Simulation summary

compound  symmetry  method  effective mass of electrons [m_0]
Fr2CsBiH2F4  I4/mmm, No. 139  HSE06  1.01
GaAl3P2Sb2  P-4m2, No. 115  r2SCAN  0.41